[GGA-PBE] antifluorite magnesium stannide: near-Fermi-level density of states (DOS, window half-width ≈ 0.4 eV) = 0.128 states/eV per atom
[GGA-PBE] Li₁₅Si₄ (space group I-43d), As substituting for Si (AsSi), 1/8 substitution (remark: doubtful): near-Fermi-level density of states (DOS, window half-width ≈ 0.4 eV) = 0.187 states/eV per atom
[r2SCAN meta-GGA] ordered Si₀.₅Ge₀.₁₂₅Sn₀.₃₇₅ (space group P2): near-Fermi-level density of states (DOS, window half-width ≈ 0.4 eV) = 0.040 states/eV per atom
[DFT-LDA] ordered Hf₀.₄Zr₀.₂Ti₀.₄N (space group R3m): near-Fermi-level density of states (DOS, window half-width ≈ 0.4 eV) = 0.332 states/eV per atom
[PW91] AgIn₃ (space group P6₃/mmc), Mn substituting for Ag (MnAg), 1/6 substitution: near-Fermi-level density of states (DOS, window half-width ≈ 0.4 eV) = 0.456 states/eV per atom, degree of spin polarisation around EF = -12.13 %, net magnetic moment of the simulation cell (spin only) = 3.702 Bohr magnetons, maximum atom-resolved spin moment = 3.934 Bohr magnetons
[GGA-PBEsol] famatinite (Cu₃SbS₄), W substituting for Sb (WSb), 1/4 substitution: near-Fermi-level density of states (DOS, window half-width ≈ 0.4 eV) = 0.266 states/eV per atom
[r2SCAN meta-GGA] Li7Sn2 (space group Cmmm), neutral Li-on-Sn antisite (next to 13 Li and 1 Sn), 36-atom cell: near-Fermi-level density of states (DOS, window half-width ≈ 0.4 eV) = 0.191 states/eV per atom
[r2SCAN meta-GGA] RbLaRu₂O₆ (space group P4/mmm): near-Fermi-level density of states (DOS, window half-width ≈ 0.4 eV) = 0.361 states/eV per atom, degree of spin polarisation around EF = -39.13 %
[PBEsol+D3(BJ)] C2Si3 (space group Cm), B substituting for Si (site 2 of 6), 8.33% B: near-Fermi-level density of states (DOS, window half-width ≈ 0.4 eV) = 0.035 states/eV per atom
[r2SCAN meta-GGA] titanium monoselenide (TiSe) (space group Pnma), neutral Ti-on-Se antisite (TiSe), 32 atoms/cell: near-Fermi-level density of states (DOS, window half-width ≈ 0.4 eV) = 0.672 states/eV per atom
[r2SCAN meta-GGA] LaOs4As12 (space group Im-3), Zn substituting for As, 1 in 24: near-Fermi-level density of states (DOS, window half-width ≈ 0.4 eV) = 0.255 states/eV per atom
[r2SCAN meta-GGA] actinium nitride (AcN) (space group P6₃mc): near-Fermi-level density of states (DOS, window half-width ≈ 0.4 eV) = 0.047 states/eV per atom
[r2SCAN meta-GGA] ordered Hf₀.₅Ti₀.₅GaAs (space group C2), Nb substituting for Ti (NbTi), 1/6 substitution: near-Fermi-level density of states (DOS, window half-width ≈ 0.4 eV) = 0.274 states/eV per atom
[GGA-PBE] MgRuSn4 (space group I4/mcm), neutral Mg interstitial, 24-atom cell (remark: doubtful): near-Fermi-level density of states (DOS, window half-width ≈ 0.4 eV) = 0.374 states/eV per atom
[GGA-PBEsol] Fe6AlInC2 (space group Fm-3m): near-Fermi-level density of states (DOS, window half-width ≈ 0.4 eV) = 0.976 states/eV per atom, degree of spin polarisation around EF = -41.05 %, maximum atom-resolved spin moment = 1.018 Bohr magnetons
[DFT-LDA] Ga₃AlN₃P (space group P3m1), neutral N monovacancy (VN) (site 3 of 3), 32 atoms/cell: near-Fermi-level density of states (DOS, window half-width ≈ 0.4 eV) = 0.119 states/eV per atom
[GGA-PBE] ordered Mg₀.₆₂₅Hg₀.₃₇₅ (space group P6₃/mcm), neutral Hg-on-Mg antisite (HgMg) (5-fold site), 32 atoms/cell: near-Fermi-level density of states (DOS, window half-width ≈ 0.4 eV) = 0.321 states/eV per atom
[GGA-PBE] Ti₂HfCN₂ (space group P-3m1), W substituting for Ti (WTi), 1/8 substitution: near-Fermi-level density of states (DOS, window half-width ≈ 0.4 eV) = 0.312 states/eV per atom
[GGA-PBE] ordered Zr₀.₂Ti₀.₈N (space group C2/m), neutral Zr-on-Ti antisite (ZrTi) (site 1 of 2), 30 atoms/cell: near-Fermi-level density of states (DOS, window half-width ≈ 0.4 eV) = 0.407 states/eV per atom
[DFT-LDA] ordered Si₀.₅Ge₀.₂₅Sn₀.₂₅ (space group P3m1), neutral H in an interstitial position (Hᵢ), 32 atoms/cell: near-Fermi-level density of states (DOS, window half-width ≈ 0.4 eV) = 0.138 states/eV per atom
[MS2] HfMoSi (space group Pnma), Al substituting for Si (AlSi), 25% Al doping: near-Fermi-level density of states (DOS, window half-width ≈ 0.4 eV) = 0.339 states/eV per atom
[GGA-PBE] MoCoSi (space group F-43m) (remark: doubtful): near-Fermi-level density of states (DOS, window half-width ≈ 0.4 eV) = 1.101 states/eV per atom, degree of spin polarisation around EF = 18.40 %
[PBE+D3(BJ)] ordered HfS₀.₅Se₀.₅Te (space group P3m1), Nb substituting for Hf (NbHf) (site 2 of 4), 1/12 substitution: near-Fermi-level density of states (DOS, window half-width ≈ 0.4 eV) = 0.280 states/eV per atom
[GGA-PBEsol] W₃GeSi₅ (space group Fmm2), Ga substituting for Si (GaSi) (next to 3 Ge, 2 Si and 5 W), 1/15 substitution: near-Fermi-level density of states (DOS, window half-width ≈ 0.4 eV) = 0.182 states/eV per atom